{"compound": "Ba2 Hf1 O6 Po1", "space_group": "Fm-3m", "method": "a calculation of effective masses (r²SCAN on HSE06's structure, without spin-orbit coupling)", "r2SCAN-calculated average mh* [m₀]": 0.44, "m*_DOS,e [m₀]": 3.41, "m*e along the lightest axis [m₀]": 1.04, "electron effective mass in the heaviest direction [m₀]": 1.04, "energy of the next band above the CBM at the same k-point, relative to the CBM [eV]": 0.26, "hole density-of-states effective mass [m₀]": 1.06}